DFT results

formula; system; theory; remark; result
V-doped SiGe (F-43m, 7.3×10²⁰ cm⁻³, 3.12% of Si sites substituted); chemically ordered alloy, periodic neutral impurities, r2SCAN lattice of the undoped host; DFT-r2SCAN; not checked against measurements; "mean stress-free linear lattice strain 0.155 %; dopant lattice expansion coefficient β = (Δa/a)/N 2.11 Å3; calculated lattice-strain component of ΔEg upon doping 0.007 eV"
α-Ga2O3 (R-3c) with Mo at 6.25% of the Ga positions and a dopant density of 2.6 × 10²¹ /cm³; neutral dopants on a regular lattice, r2SCAN cell of the dopant-free crystal; DFT-r2SCAN; not checked against measurements; "mean stress-free linear lattice strain 0.557 %; relative change in lattice parameter c on relaxing the cell 0.510 %; lattice strain perpendicular to the c axis upon cell relaxation 0.580 %; dopant lattice expansion coefficient β = (Δa/a)/N 2.15 Å3; calculated lattice-strain component of ΔEg upon doping -0.188 eV"
Si3Ge (P-4m2) doped with manganese to 7.5×10²⁰ cm⁻³ (2.08% of the silicon sites); ordered alloy, periodic neutral dopants, site beside 2 Si and 2 Ge, undoped r2SCAN lattice, site symmetry mm2; DFT-r2SCAN; "not checked against measurements; another form is close in energy, and other methods may prefer it"; "mean stress-free linear lattice strain 0.090 %; relative change in lattice parameter c on relaxing the cell 0.040 %; lattice strain perpendicular to the c axis upon cell relaxation 0.115 %; dopant lattice expansion coefficient β = (Δa/a)/N 1.20 Å3; calculated lattice-strain component of ΔEg upon doping 0.010 eV"
Si3Ge (P-4m2) with N on 1.04% of the Si sites (3.8×10²⁰ cm⁻³); ordered alloy, periodic array of neutral dopants, site beside 4 Si, at the undoped r2SCAN lattice, site symmetry m; DFT-r2SCAN; "not checked against measurements; another form is close in energy, and other methods may prefer it"; "mean stress-free linear lattice strain -0.216 %; relative change in lattice parameter c on relaxing the cell -0.233 %; lattice strain perpendicular to the c axis upon cell relaxation -0.207 %; dopant lattice expansion coefficient β = (Δa/a)/N -5.72 Å3; calculated lattice-strain component of ΔEg upon doping -0.013 eV"
Si-doped AlAs (F-43m, 3.4×10²⁰ cm⁻³, 1.56% of As sites substituted); neutral dopants on a regular lattice, r2SCAN cell of the dopant-free crystal; DFT-r2SCAN; not checked against measurements; "mean stress-free linear lattice strain 0.022 %; dopant lattice expansion coefficient β = (Δa/a)/N 0.64 Å3; calculated lattice-strain component of ΔEg upon doping 0.001 eV"
As-doped ZnSe (F-43m, 3.4×10²⁰ cm⁻³, 1.56% of Se sites substituted); neutral dopants on a regular lattice, r2SCAN cell of the dopant-free crystal; DFT-r2SCAN; not checked against measurements; "mean stress-free linear lattice strain -0.007 %; dopant lattice expansion coefficient β = (Δa/a)/N -0.21 Å3; calculated lattice-strain component of ΔEg upon doping 0.001 eV"
2H-MoS2 (P63/mmc) with a substitutional F_S density of 7.7×10²⁰ cm⁻³ (2.08% of the S sublattice); bulk layered crystal, periodic array of neutral dopants, at the undoped r2SCAN+rVV10 lattice, site symmetry m; r²SCAN+rVV10; "not checked against measurements; another form is close in energy, and other methods may prefer it"; "mean stress-free linear lattice strain -0.087 %; relative change in lattice parameter c on relaxing the cell -0.088 %; lattice strain perpendicular to the c axis upon cell relaxation -0.087 %; dopant lattice expansion coefficient β = (Δa/a)/N -1.14 Å3; calculated lattice-strain component of ΔEg upon doping -0.003 eV"
Al-doped ZnSe (F-43m, 3.4×10²⁰ cm⁻³, 1.56% of Zn sites substituted); neutral dopants on a regular lattice, r2SCAN cell of the dopant-free crystal; DFT-r2SCAN; not checked against measurements; "mean stress-free linear lattice strain 0.156 %; dopant lattice expansion coefficient β = (Δa/a)/N 4.53 Å3; calculated lattice-strain component of ΔEg upon doping -0.020 eV"
cubic BN (F-43m) with C on 6.25% of the B sites (5.3×10²¹ cm⁻³); periodic array of neutral dopants, at the undoped r2SCAN lattice, site symmetry 3m; DFT-r2SCAN; not checked against measurements; "mean stress-free linear lattice strain 0.198 %; dopant lattice expansion coefficient β = (Δa/a)/N 0.37 Å3; calculated lattice-strain component of ΔEg upon doping -0.008 eV"